binary-encounter-Bethe (BEB) theory on G0W0 levels//ωB97X-D3(BJ) run on gaseous ZnEt(NH2), name: amido(ethyl)zinc (remark: not checked against measurements) finished: electron energy at the peak of the ionisation cross section = 81 eV
binary-encounter-Bethe (BEB) theory on G0W0 levels//ωB97X-D3(BJ) run on gaseous AsF2, name: arsenic difluoride (remark: not checked against measurements) finished: electron energy at the peak of the ionisation cross section = 94 eV
binary-encounter-Bethe (BEB) theory on G0W0 levels//ωB97X-D3(BJ) run on gaseous AlCl(NMe2), name: chloro(dimethylamido)aluminium (remark: not checked against measurements) finished: electron energy at the peak of the ionisation cross section = 68 eV
binary-encounter-Bethe (BEB) theory on G0W0 levels//ωB97X-D3(BJ) run on gaseous Hdmamp, name: 1-dimethylamino-2-methyl-2-propanol (remark: not checked against measurements) finished: electron energy at the peak of the ionisation cross section = 76 eV
binary-encounter-Bethe (BEB) theory on G0W0 levels//ωB97X-D3(BJ) run on gaseous BMe2(PH3), name: dimethyl(phosphine)boron (remark: not checked against measurements) finished: electron energy at the peak of the ionisation cross section = 64 eV
binary-encounter-Bethe (BEB) theory on G0W0 levels//ωB97X-D3(BJ) run on gaseous SnCl2(NCMe), name: (acetonitrile)dichlorotin (remark: not checked against measurements) finished: electron energy at the peak of the ionisation cross section = 66 eV
binary-encounter-Bethe (BEB) theory on G0W0 levels//ωB97X-D3(BJ) run on gaseous PbF2, name: lead difluoride (remark: not checked against measurements; too low, as an outer core shell is left out) finished: electron energy at the peak of the ionisation cross section = 92 eV
binary-encounter-Bethe (BEB) theory on G0W0 levels//ωB97X-D3(BJ) run on gaseous AlBrI2, name: bromodiiodoaluminium (remark: not checked against measurements) finished: electron energy at the peak of the ionisation cross section = 54 eV
binary-encounter-Bethe (BEB) theory on G0W0 levels//ωB97X-D3(BJ) run on gaseous AsFBr2, name: dibromofluoroarsine (remark: not checked against measurements) finished: electron energy at the peak of the ionisation cross section = 68 eV
binary-encounter-Bethe (BEB) theory on G0W0 levels//ωB97X-D3(BJ) run on gaseous AlCl3, name: aluminium trichloride (remark: not checked against measurements) finished: electron energy at the peak of the ionisation cross section = 68 eV
binary-encounter-Bethe (BEB) theory on G0W0 levels//ωB97X-D3(BJ) run on gaseous SbMe2(iPr), name: isopropyldimethylantimony (remark: not checked against measurements) finished: electron energy at the peak of the ionisation cross section = 66 eV
binary-encounter-Bethe (BEB) theory on G0W0 levels//ωB97X-D3(BJ) run on gaseous AlCl(OSiMe3), name: chloro(trimethylsiloxo)aluminium (remark: not checked against measurements) finished: electron energy at the peak of the ionisation cross section = 69 eV
binary-encounter-Bethe (BEB) theory on G0W0 levels//ωB97X-D3(BJ) run on gaseous SnCl4(py), name: tetrachloro(pyridine)tin (remark: not checked against measurements) finished: electron energy at the peak of the ionisation cross section = 70 eV
binary-encounter-Bethe (BEB) theory on G0W0 levels//ωB97X-D3(BJ) run on gaseous AlBr3(OMe2), name: tribromo(dimethyl ether)aluminium (remark: not checked against measurements) finished: electron energy at the peak of the ionisation cross section = 65 eV
binary-encounter-Bethe (BEB) theory on G0W0 levels//ωB97X-D3(BJ) run on gaseous SiMe(NHMe), name: methyl(methylamido)silicon (remark: not checked against measurements) finished: electron energy at the peak of the ionisation cross section = 66 eV
binary-encounter-Bethe (BEB) theory on G0W0 levels//ωB97X-D3(BJ) run on gaseous BMe3(NCMe), name: (acetonitrile)trimethylboron (remark: not checked against measurements) finished: electron energy at the peak of the ionisation cross section = 71 eV